We ran LDA on orthorhombic SrCaCuN (Cmcm, No. 63) (remark: doubtful: it includes the strain energy of another functional's geometry) and found that its ΔE_f is -0.58 eV/atom.
When tetragonal TiPdSi2 (P4/mmm, No. 123) is calculated with PBEsol, the ΔE_f is -0.61 eV/atom.